Calculated properties

HSE06 gives O on N's site next to a vacancy of N in beta-Si3N4 in P63/m (in its lowest form at each charge) (remark: the pair may not be bound; not checked against measurements) a lowest principal value of the elastic dipole tensor for q = +2, E_F = E_VBM (positive = expansive) of -15.8 eV, an intermediate principal double-force moment of the defect (elastic dipole, positive = expansive), charge +2, Fermi level at the top of the valence band of -4.6 eV and a P_1 in the +2 charge state for E_F = E_v (elastic dipole principal values ordered P_1 ≥ P_2 ≥ P_3, positive for dilatation of the crystal) of 8.6 eV.
DD-r2SCAN predicts that a Fe substitutional on Si (Fe(Si)) in 4H-silicon carbide (minimum-energy configuration at every charge state) (remark: not checked against measurements) has a lowest principal value of the elastic dipole tensor for q = -1, E_F = E_VBM (positive = expansive) of 5.7 eV, an intermediate principal double-force moment of the defect (elastic dipole, positive = expansive), charge -1, Fermi level at the top of the valence band of 5.7 eV and a P_1 in the -1 charge state for E_F = E_v (elastic dipole principal values ordered P_1 ≥ P_2 ≥ P_3, positive for dilatation of the crystal) of 9.7 eV.
r²SCAN predicts that B on Si's site next to C on O's site in alpha-quartz SiO2 in P3221 (in its lowest form at each charge) (remark: the supercell may bias an open shell's anisotropy; not checked against measurements) has a lowest eigenvalue of the elastic dipole tensor in charge state 0 (positive for lattice expansion) of -12.9 eV, an intermediate principal elastic dipole component, charge 0 (sign convention: positive = expansive) of -1.2 eV and a highest principal component of the elastic dipole tensor, P_max (charge state 0, positive for expansion of the host) of 10.3 eV.
HSE06 predicts that the F-H pair (F(O)–H(i)) in o-hafnium dioxide in Pca2_1 (minimum-energy configuration at every charge state) (remark: not checked against measurements) has a lowest principal value of the elastic dipole tensor for q = -2, E_F = E_VBM (positive = expansive) of 1.7 eV, an intermediate principal double-force moment of the defect (elastic dipole, positive = expansive), charge -2, Fermi level at the top of the valence band of 9.7 eV and a P_1 in the -2 charge state for E_F = E_v (elastic dipole principal values ordered P_1 ≥ P_2 ≥ P_3, positive for dilatation of the crystal) of 19.0 eV.
HSE06 predicts that interstitial Ga in wurtzite GaN in P63mc (in its lowest form at each charge) (remark: not checked against measurements) has a lowest principal value of the elastic dipole tensor for q = +1, E_F = E_VBM (positive = expansive) of 13.9 eV, an intermediate principal double-force moment of the defect (elastic dipole, positive = expansive), charge +1, Fermi level at the top of the valence band of 21.5 eV and a P_1 in the +1 charge state for E_F = E_v (elastic dipole principal values ordered P_1 ≥ P_2 ≥ P_3, positive for dilatation of the crystal) of 37.4 eV.
DD-r2SCAN gives the F-vacancy pair (F(O)–Vac(O)) in θ-aluminium oxide (minimum-energy configuration at every charge state) (remark: not checked against measurements) a lowest principal value of the elastic dipole tensor for q = -1, E_F = E_VBM (positive = expansive) of -4.6 eV, an intermediate principal double-force moment of the defect (elastic dipole, positive = expansive), charge -1, Fermi level at the top of the valence band of 2.0 eV and a P_1 in the -1 charge state for E_F = E_v (elastic dipole principal values ordered P_1 ≥ P_2 ≥ P_3, positive for dilatation of the crystal) of 13.4 eV.
r²SCAN predicts that Hf on Y's site in cubic Y2O3 in Ia-3 (in its lowest form at each charge) (remark: the supercell may bias an open shell's anisotropy; not checked against measurements) has a lowest eigenvalue of the elastic dipole tensor in charge state 0 (positive for lattice expansion) of -7.1 eV, an intermediate principal elastic dipole component, charge 0 (sign convention: positive = expansive) of -4.7 eV and a highest principal component of the elastic dipole tensor, P_max (charge state 0, positive for expansion of the host) of -2.7 eV.
r²SCAN predicts that a vacancy of Si in ZrSiO4 in I41/amd (in its lowest form at each charge) (remark: not checked against measurements) has a lowest principal value of the elastic dipole tensor for q = -4, E_F = E_VBM (positive = expansive) of 17.6 eV, an intermediate principal double-force moment of the defect (elastic dipole, positive = expansive), charge -4, Fermi level at the top of the valence band of 17.6 eV and a P_1 in the -4 charge state for E_F = E_v (elastic dipole principal values ordered P_1 ≥ P_2 ≥ P_3, positive for dilatation of the crystal) of 29.8 eV.
PBEsol gives a N interstitial defect (N(i)) in hafnium orthosilicate (HfSiO4) in I4_1/amd (in the lowest-energy configuration along its migration path) (remark: a rival form or path lies close; not checked against measurements) a lowest principal value of the elastic dipole tensor for q = -3, E_F = E_VBM (positive = expansive) of 3.6 eV, an intermediate principal double-force moment of the defect (elastic dipole, positive = expansive), charge -3, Fermi level at the top of the valence band of 5.6 eV and a P_1 in the -3 charge state for E_F = E_v (elastic dipole principal values ordered P_1 ≥ P_2 ≥ P_3, positive for dilatation of the crystal) of 18.1 eV.
HSE06 gives an oxygen divacancy (Vac(O)–Vac(O)) in α-beryllia (minimum-energy configuration at every charge state) (remark: not checked against measurements) a lowest principal value of the elastic dipole tensor for q = +1, E_F = E_VBM (positive = expansive) of -3.0 eV, an intermediate principal double-force moment of the defect (elastic dipole, positive = expansive), charge +1, Fermi level at the top of the valence band of -2.1 eV and a P_1 in the +1 charge state for E_F = E_v (elastic dipole principal values ordered P_1 ≥ P_2 ≥ P_3, positive for dilatation of the crystal) of 3.6 eV.
DD-r2SCAN predicts that an oxygen divacancy (Vac(O)–Vac(O)) in alpha-quartz germanium oxide (minimum-energy configuration at every charge state) (remark: the supercell may bias an open shell's anisotropy; not checked against measurements) has a lowest principal value of the elastic dipole tensor for q = -1, E_F = E_VBM (positive = expansive) of -4.2 eV, an intermediate principal double-force moment of the defect (elastic dipole, positive = expansive), charge -1, Fermi level at the top of the valence band of -1.9 eV and a P_1 in the -1 charge state for E_F = E_v (elastic dipole principal values ordered P_1 ≥ P_2 ≥ P_3, positive for dilatation of the crystal) of -1.2 eV.
DD-r2SCAN predicts that the Al-Fe pair (Al(Si)–Fe(i)) in silicon (Si) (minimum-energy configuration at every charge state) has a lowest principal value of the elastic dipole tensor for q = +1, E_F = E_VBM (positive = expansive) of 4.4 eV, an intermediate principal double-force moment of the defect (elastic dipole, positive = expansive), charge +1, Fermi level at the top of the valence band of 6.0 eV and a P_1 in the +1 charge state for E_F = E_v (elastic dipole principal values ordered P_1 ≥ P_2 ≥ P_3, positive for dilatation of the crystal) of 8.5 eV.